Simulation summary

tetragonal Ti3V2C3N2 (space group No. 139) / MACE-MPA-0 (machine-learned potential) / arithmetic mean of the Voigt and Reuss shear moduli: 184.7 GPa / VRH-averaged elastic modulus E: 456.5 GPa / elastic stiffness constant C11: 565.4 GPa / elastic stiffness constant C12: 237.9 GPa / elastic stiffness constant C13: 123.0 GPa / elastic stiffness constant C33: 512.4 GPa
rhombohedral Sc2SbTe (space group No. 166) / DFT (PBEsol) / density of states within about 0.2 eV of the Fermi energy: 0.504 states/eV per atom / average vF: 5.033 10⁵ m/s / arithmetic mean of the Voigt and Reuss shear moduli: 38.52 GPa / VRH-averaged elastic modulus E: 97.56 GPa / elastic stiffness constant C11: 118.8 GPa / elastic stiffness constant C12: 37.61 GPa
monoclinic ordered Ba0.5Sr0.5O2 (space group No. 12), under 4 GPa pressure / GW (G0W0 from HSE06) / calculated min. direct gap: 5.247 eV / median energy of optical transitions: 12.80 eV
orthorhombic Pd5Mn intermetallic (space group No. 65) / DFT (PBEsol) / net magnetic moment μ: 0.81 μB/atom